Calculated properties

crystal  functional  remark  result
individual ruthenium atom adsorbed on Cu(111) with 1/4 ML of ruthenium embedded in the first atomic layer  RPBE  not checked against measurements; the adatom is metastable, as it's lower once it enters or rearranges the surface; it may sink or react before it hops; functionals disagree on its spin; the slab's magnetism may be an artefact; the added element's arrangement is assumed  hopping diffusion barrier in the easiest direction 0.597 eV; barrier for exchange with a surface atom 0.895 eV
single Pb adatom on the W(110) surface  r²SCAN+rVV10  this method missed its lab check on barriers  hopping diffusion barrier in the easiest direction 0.329 eV
Pt adatom on single-layer 1T-HfS2  r²SCAN+rVV10  this method missed its lab check on barriers  hopping diffusion barrier in the easiest direction 0.607 eV
single Al atom adsorbed on Mo(110) at a biaxial strain of −3%  RPBE  not checked against measurements  hopping diffusion barrier in the easiest direction 0.437 eV
a single Bi adatom on Ir(100)  r²SCAN+rVV10  this method missed its lab check on barriers  hopping diffusion barrier in the easiest direction 0.979 eV